| formula | symmetry | system | theory | remark | result |
|---|---|---|---|---|---|
| BN (boron nitride) | #216 | C dopant on a N site next to a B-site vacancy, charge -1, spin 1/2, about Cs symmetry, nucleus: B with 4 N at 1.52 to 1.59 Å, 1.52 Å from the atom with the most spin, mean of 2 alike, the higher in isotropic coupling's size of 2 such | DD-PBE0 on HSE06 geometries | - | a_iso(¹¹B) -12.6 MHz; dipolar hyperfine coupling T of ¹¹B (A∥ = a_iso + 2T) 1.93 MHz; nuclear quadrupole coupling constant of ¹¹B -0.56 MHz; ∫(ρ↑ − ρ↓) dV over the atom's Voronoi cell -0.004 electrons |
| zircon-type hafnium orthosilicate | - | B dopant on a Si site next to Si on the Hf site, charge -2, spin 1/2, about Cs symmetry, nucleus: B with 4 O at 1.46 to 1.54 Å, part of the defect, 2.41 Å from the atom with the most spin | DD-PBE0 on HSE06 geometries | - | a_iso(¹¹B) -0.57 MHz; dipolar hyperfine coupling T of ¹¹B (A∥ = a_iso + 2T) 0.61 MHz; nuclear quadrupole coupling constant of ¹¹B 0.74 MHz; ∫(ρ↑ − ρ↓) dV over the atom's Voronoi cell 0.001 electrons |
| C | Fd-3m | B on C's site next to Be on C's site, charge 0, spin 1/2, about Cs symmetry, nucleus: B with 3 C at 1.53 to 1.54 Å and 1 Be at 2.03 Å, part of the defect, 2.82 Å from the atom with the most spin | HSE06 hybrid DFT | probably depends on the cell's size; in a test radical the isotropic part was over 25% off the all-electron value | a_iso(¹¹B) -3.06 MHz; dipolar hyperfine coupling T of ¹¹B (A∥ = a_iso + 2T) 1.42 MHz |
| 4H-carborundum | - | B dopant on a Si site next to a Ge dopant on a Si site, 4H polytype, charge 0, spin 1/2, on the hexagonal site of Si and the hexagonal site of Si, about C1 symmetry, nucleus: B with 3 C at 1.64 to 1.67 Å, part of the defect, 2.42 Å from the atom with the most spin | r2SCAN on HSE06 geometries | in a test radical the isotropic part was over 25% off the all-electron value | a_iso(¹¹B) -5.56 MHz; dipolar hyperfine coupling T of ¹¹B (A∥ = a_iso + 2T) 1.48 MHz |